{"compound": "WO3", "space_group": "Pbcn", "system": "self-trapped hole", "method": "DFT (r2SCAN)", "self-trapping energy EST [eV]": 0.33, "energy level above the valence band maximum [eV]": 0.91, "lattice distortion energy [eV]": 0.58}
{"compound": "NbVO5", "space_group": "P4/nmm", "system": "(101) surface, ending in O over O and O", "method": "DFT (r2SCAN)", "surface energy [J m⁻²]": 0.6}